| Formula | System | Method | ∠O–Mo–O [degrees] |
|---|---|---|---|
| gaseous MoO2(NMe2)2⁺ | doublet, cation of: bis(dimethylamido)dioxomolybdenum | ωB97X-D3(BJ) | 115 |